{"compound": "amorphous Ga-Zn oxide (Ga:Zn = 1:2)", "system": "Zn atom (bonded to 4 O; 3.59 Å from the defect) at an O vacancy holding one H (charge -1; as H on metal; the missing O was bonded to 2 Ga and 1 Zn; nearest metals Zn at 1.6 Å, Ga at 1.8 Å, Zn at 3.0 Å, Ga at 3.2 Å and Zn at 3.3 Å)", "method": "r2SCAN", "remark": "not checked against measurements; a learned potential made the glass; metals trap two of the electrons, and in HSE06 such forms are almost never as stable as charge +1; without the cell's charged background, about 0.2 eV higher per unit of positive charge; with the core hole its sign may differ", "initial-state contribution to the Zn 1s binding energy shift from the average over Zn atoms in the defect-free film [eV]": -0.04, "Zn 1s binding energy shift without final-state effects, relative to the same atom in the absence of the defect [eV]": -0.19}
{"compound": "nitrogen substituting for oxygen in amorphous indium gallium oxide with In:Ga = 2:1", "system": "at an O position whose bonds to In were 2.08, 2.14, 2.15 and 2.40 Å long before the defect was created", "method": "HSE06", "remark": "a learned potential made the glass; not checked against measurements, and a related check on crystals missed; one site in one model", "E(+1/-1) - E_VBM [eV]": 1.63}
{"compound": "NiAs-type scandium monotelluride", "space_group": "P63/mmc", "method": "PBEsol + Boltzmann transport with electron-phonon scattering", "remark": "the same calculation in r2SCAN missed its lab check on Hall coefficients for a constant mean free path; without dispersion, so weakly bound layers or chains may lie too far apart; so anisotropic that a polycrystal's value can lie far from the mean", "295 K ordinary Hall coeff. (low field, B along a, − for electrons, + for holes) [×10⁻¹⁰ m³/C]": -0.330, "low-field ordinary Hall coeff. (295 K, B ∥ c, n-type negative) [×10⁻¹⁰ m³/C]": 5.61, "ordinary Hall coefficient R0 in the weak-field limit at 295 K, averaged over directions (negative for electron-like carriers) [×10⁻¹⁰ m³/C]": 1.65, "μ_Hall (295 K, e-ph scattering only, from direction-averaged quantities) [cm² V⁻¹ s⁻¹]": 3.6}
{"compound": "a-InGaZnO4 at a low density of 4.75 g/cm³", "system": "nearest metal to an H on metal at an O vacancy holding one H (charge -1; with two electrons trapped on metals)", "method": "HSE06 ΔSCF on r2SCAN geometries", "remark": "not checked against measurements; a learned potential made the glass; most sites may ionize in a larger cell; some sites include a lasting rearrangement of the glass; most sites are probably less stable than at charge +1", "1σ spread of the Ga 2p core-level binding-energy shift over 16 sites where that atom is Ga [eV]": 0.29}
{"compound": "TiBr4/C54-TiSi2(111) (Si-terminated)", "method": "detailed balance with unit sticking on optB88-vdW//rev-vdW-DF2", "remark": "the same calculation in rev-vdW-DF2 missed its lab check on binding energies; some starts fell apart, so it may be short-lived", "log10(k_des/s⁻¹) at 200 °C": 7.2, "log10(k_des/s⁻¹) at 300 °C": 8.8, "log10(k_des/s⁻¹) at 400 °C": 9.9}
{"compound": "3C-silicon carbide", "space_group": "F-43m", "system": "zinc at an interstitial site (Zn(i)), in the lowest-lying minimum on its diffusion path", "method": "HSE06", "remark": "not checked against measurements", "one third of the trace of the isotropic elastic dipole tensor, Tr(P)/3, in the +2 charge state with the Fermi energy at the valence-band edge (positive if the defect expands the lattice) [eV]": 17.7}
{"compound": "clean monoclinic HfO2(-111) surface", "system": "C atom (in C4F5; bonded to 2 C) of reacted hexafluorobutadiene (split into C4F5 (on Hf and O) and F (on Hf)), θ = 0.76 nm⁻²", "method": "r2SCAN ΔSCF on r2SCAN+rVV10 geometries", "remark": "not checked against measurements; other products may be lower", "core-level C 1s binding-energy shift (relative to C bonded to 2 C and F in gaseous C4F6) [eV]": -3.71, "initial-state part of the C 1s shift (relative to C bonded to 2 C and F in gaseous C4F6) [eV]": -2.19, "final-state (screening) part of the C 1s shift (relative to C bonded to 2 C and F in gaseous C4F6) [eV]": -1.52}
{"compound": "O vacancy with 2 neighboring O replaced by 2 N, near the a-HfO2/a-In2O3 interface", "system": "depth in a-In2O3 = 2.4 Å, relative to interface 1", "method": "HSE06", "remark": "one site in one model", "net spin polarization N↑ − N↓ in charge state +4 [Bohr magnetons]": 2, "largest atomic Hirshfeld spin population, on N, charge state +4 [Bohr magnetons]": 0.96}